Simulation summary

Calculations on the second transition state in the aqueous cleavage of the Si-N bond of Si(OSiH3)2(NH2)-NHSiH3 (a cluster model of silicon oxynitride) by F⁻ (3 further explicit waters, etchant at 1 mol/L, associative path; at this point: H transfer) with B3LYP-D4/C-PCM yield a Si-N bond distance (bond to the leaving group) of 1.725 angstrom and an imaginary frequency magnitude of 444 cm-1. With B3LYP-D4/C-PCM, we obtain for the second intermediate in the aqueous cleavage of the Si-N bond of SiH2(NH2)-NHSiH3 (a cluster model of hydrogen-rich nitride or polysilazane) by water (3 further explicit waters, in pure water, associative path; at this point: adduct) a Si-N bond distance (bond to the leaving group) of 2.019 angstrom, a new Si–O bond length of 1.637 angstrom and a ∠(new ligand–central atom–leaving group) of 94 deg. Calculations on the second intermediate in the aqueous cleavage of the Si-N bond of Si(NHSiH3)2F-NHSiH3 (a cluster model of silicon nitride) by water (helped by F⁻) (3 further explicit waters, etchant at 1 mol/L, associative path; at this point: adduct) with B3LYP-D4/C-PCM yield a Si-N bond distance (bond to the leaving group) of 2.105 angstrom, a new Si–O bond length of 1.668 angstrom and a ∠(new ligand–central atom–leaving group) of 87 deg. Calculations on the fourth intermediate in the aqueous cleavage of the Si-N bond of Si(NH2)3-N(SiH3)2 (a cluster model of silicon nitride) by water (helped by NH3) (3 further explicit waters, etchant at 1 mol/L, associative path; at this point: adduct) with B3LYP-D4/C-PCM yield a Si-N bond distance (bond to the leaving group) of 2.068 angstrom, a new Si–O bond length of 1.613 angstrom and a ∠(new ligand–central atom–leaving group) of 87 deg. Calculations on the first transition state for cleavage of the Si-N bond in the silicon nitride cluster model Si(NHSiH$_{3}$)$_{2}$F-NHSiH$_{3}$ by aqueous H$_{2}$PO$_{4}$⁻ (3 further explicit waters, etchant at 1 mol/L, associative path; at this point: Si-O forms) with B3LYP-D4/C-PCM yield a Si-N bond distance (bond to the leaving group) of 1.748 angstrom, an imaginary frequency magnitude of 59 cm-1, a Si-O distance (forming bond) of 2.436 angstrom and an attack angle relative to the bond to the leaving group of 88 deg. Calculations on the second intermediate in the aqueous cleavage of the Si-N bond of Si(OH)3-NH2 (a cluster model of silicon nitride) by OH⁻ with N(CH3)4⁺ (3 further explicit waters, etchant at 1 mol/L, its parts already together, associative path; at this point: adduct) with B3LYP-D4/C-PCM yield a Si-N bond distance (bond to the leaving group) of 2.019 angstrom. Calculations on the fourth intermediate in the aqueous cleavage of the Si-N bond of Si(NH2)2F-NHSiH3 (a cluster model of silicon nitride) by water (2 further explicit waters, in pure water, associative path; at this point: adduct) with B3LYP-D4/C-PCM yield a Si-N bond distance (bond to the leaving group) of 2.023 angstrom, a new Si–O bond length of 1.595 angstrom and a ∠(new ligand–central atom–leaving group) of 92 deg. Calculations on the second intermediate in the aqueous cleavage of the Si-N bond of Si(OSi(OH)3)(OH)2-NHSiH3 (a cluster model of nitride with silica on it) by HF2⁻ (3 further explicit waters, etchant at 1 mol/L, associative path; at this point: adduct) with B3LYP-D4/C-PCM yield a Si-N bond distance (bond to the leaving group) of 2.013 angstrom, a new Si–F bond length of 1.728 angstrom and a ∠(new ligand–central atom–leaving group) of 176 deg. With B3LYP-D4/C-PCM, we obtain for the first transition state in the aqueous cleavage of the Si-N bond of Si(NH2)3-N(SiH3)2 (a cluster model of silicon nitride) by water (helped by F⁻) (3 further explicit waters, etchant at 1 mol/L, associative path; at this point: Si-O forms and 2 H transfers) a Si-N bond distance (bond to the leaving group) of 1.785 angstrom, an imaginary frequency magnitude of 1004 cm-1, a Si-O distance (forming bond) of 1.869 angstrom and an attack angle relative to the bond to the leaving group of 87 deg. Calculations on gaseous Si(NMe2)⁻ (triplet, anion of: (dimethylamido)silicon) with ωB97X-D3(BJ) (remark: a ground state's spin is unsure) yield a Si–N interatomic distance of 1.809 angstrom. With B3LYP-D4/C-PCM, we obtain for the second transition state in the aqueous cleavage of the Si-N bond of Si(OH)3-NH2 (a cluster model of silicon nitride) by water (2 further explicit waters, in pure water, associative path; at this point: Si-N breaks) a Si-N bond distance (bond to the leaving group) of 2.435 angstrom and an imaginary frequency magnitude of 177 cm-1. Calculations on the second transition state in the aqueous cleavage of the Si-N bond of Si(NH2)3-NHSi(NH2)3 (a cluster model of silicon nitride) by HF with H3O⁺ (3 further explicit waters, etchant at 1 mol/L, its parts already together, associative path; at this point: H transfer) with B3LYP-D4/C-PCM yield a Si-N bond distance (bond to the leaving group) of 1.732 angstrom and an imaginary frequency magnitude of 464 cm-1. Calculations on the sixth transition state in the aqueous cleavage of the Si-N bond of Si(NH2)2F-NH2 (a cluster model of silicon nitride) by acid hydrolysis with H3O⁺ (3 further explicit waters, etchant at 1 mol/L, associative path; at this point: Si-N breaks) with B3LYP-D4/C-PCM yield a Si-N bond distance (bond to the leaving group) of 2.837 angstrom and an imaginary frequency magnitude of 150 cm-1. With B3LYP-D4/C-PCM, we obtain for the fifth intermediate in the aqueous cleavage of the Si-N bond of Si(OSiH3)(NH2)2-NHSiH3 (a cluster model of silicon oxynitride) by HF with H3O⁺ (3 further explicit waters, etchant at 1 mol/L, its parts already together, associative path; at this point: adduct) a Si-N bond distance (bond to the leaving group) of 1.943 angstrom, a new Si–F bond length of 1.698 angstrom and a ∠(new ligand–central atom–leaving group) of 179 deg. Calculations on the first intermediate in the aqueous cleavage of the Si-N bond of Si(NHSiH3)2F-NHSiH3 (a cluster model of silicon nitride) by OH⁻ with N(CH3)4⁺ (3 further explicit waters, etchant at 1 mol/L, its parts already together, associative path; at this point: adduct) with B3LYP-D4/C-PCM yield a Si-N bond distance (bond to the leaving group) of 1.767 angstrom, a new Si–O bond length of 1.772 angstrom and a ∠(new ligand–central atom–leaving group) of 94 deg. Calculations on gaseous Si(NSi2H6)⁺ (singlet, cation of: (disilylamido)silicon) with ωB97X-D3(BJ) yield a centre-to-ligand Si–N distance of 1.628 angstrom. With B3LYP-D4/C-PCM, we obtain for the second saddle point along the path for aqueous-phase Si–N cleavage by NH$_{2}$O⁻ in a Si(NHSiH$_{3}$)$_{2}$(OH)–NHSiH$_{3}$ cluster representing silicon nitride (3 further explicit waters, etchant at 1 mol/L, associative path; at this point: H transfer) a Si-N bond distance (bond to the leaving group) of 1.919 angstrom and an imaginary frequency magnitude of 962 cm-1. Calculations on the first transition state for cleavage of the Si-N bond in the silicon nitride cluster model Si(NH$_{2}$)F$_{2}$-NHSiH$_{3}$ by aqueous OH⁻ (3 further explicit waters, etchant at 1 mol/L, associative path; at this point: Si-O forms and H transfer) with B3LYP-D4/C-PCM yield a Si-N bond distance (bond to the leaving group) of 1.685 angstrom, an imaginary frequency magnitude of 56 cm-1, a Si-O distance (forming bond) of 2.788 angstrom and an attack angle relative to the bond to the leaving group of 80 deg. Calculations on the second saddle point on the pathway for aqueous-phase Si–N cleavage by HF in a Si(NHSiH$_{3}$)(NH$_{2}$)$_{2}$–NH$_{2}$ cluster representing silicon nitride (3 further explicit waters, etchant at 1 mol/L, associative path; at this point: Si-N breaks) with B3LYP-D4/C-PCM yield a Si-N bond distance (bond to the leaving group) of 2.913 angstrom and an imaginary frequency magnitude of 63 cm-1. With B3LYP-D4/C-PCM, we obtain for the second transition state in the aqueous cleavage of the Si-N bond of Si(NHSiH3)2F-NHSiH3 (a cluster model of silicon nitride) by NH2OH (by its O) (3 further explicit waters, etchant at 1 mol/L, associative path; at this point: H transfer) a Si-N bond distance (bond to the leaving group) of 1.728 angstrom and an imaginary frequency magnitude of 267 cm-1. Calculations on the first transition state in the aqueous cleavage of the Si-N bond of Si(OSiH3)(NH2)2-NHSiH3 (a cluster model of silicon oxynitride) by HF2⁻ (3 further explicit waters, etchant at 1 mol/L, associative path; at this point: Si-F forms) with B3LYP-D4/C-PCM yield a Si-N bond distance (bond to the leaving group) of 1.698 angstrom, an imaginary frequency magnitude of 99 cm-1, a Si-F distance (forming bond) of 2.589 angstrom and an attack angle relative to the bond to the leaving group of 82 deg. With B3LYP-D4/C-PCM, we obtain for the second intermediate in the aqueous cleavage of the Si-N bond of Si(NH2)3-NH2 (a cluster model of silicon nitride) by HO2⁻ (keeping its O-O bond) (3 further explicit waters, etchant at 1 mol/L, associative path; at this point: adduct) a Si-N bond distance (bond to the leaving group) of 1.766 angstrom, a new Si–O bond length of 1.746 angstrom and a ∠(new ligand–central atom–leaving group) of 90 deg. Calculations on the third transition state in the aqueous cleavage of the Si-N bond of Si(NH2)2F-NH2 (a cluster model of silicon nitride) by water (3 further explicit waters, in pure water, associative path; at this point: Si-N breaks) with B3LYP-D4/C-PCM yield a Si-N bond distance (bond to the leaving group) of 2.543 angstrom and an imaginary frequency magnitude of 107 cm-1. Calculations on the second transition state in the aqueous cleavage of the Si-N bond of Si(NH2)F2-NH2 (a cluster model of silicon nitride) by acid hydrolysis with H3O⁺ (3 further explicit waters, etchant at 1 mol/L, associative path; at this point: H transfer) with B3LYP-D4/C-PCM yield a Si-N bond distance (bond to the leaving group) of 1.960 angstrom and an imaginary frequency magnitude of 396 cm-1.